Calculated properties

Within DD-PBE0 on HSE06 geometries, a vanadium atom occupying a Ga lattice site in monoclinic gallium oxide (charge +1, spin 1/2, on the Ga site with 6 O at a mean 2.00 Å, about Cs symmetry, nucleus: Ga with 4 O at 1.83 to 1.88 Å, 3.47 Å from the atom with the most spin, mean of 2 alike) is found to have a ⁶⁹Ga quadrupole coupling constant of 18.0 MHz and a Voronoi spin population of the atom of 0.000 electrons.

Within r2SCAN on HSE06 geometries, the Sc-Mn pair (Sc_Ga–Mn_Ga) in wurtzite gallium nitride in P6_3mc (charge +1, spin 3/2, about Cs symmetry, nucleus: Ga with 4 N at 1.93 to 1.97 Å, 3.19 Å from the atom with the most spin, mean of 2 alike) is found to have a ⁶⁹Ga quadrupole coupling constant of 12.7 MHz and a Voronoi spin population of the atom of 0.015 electrons.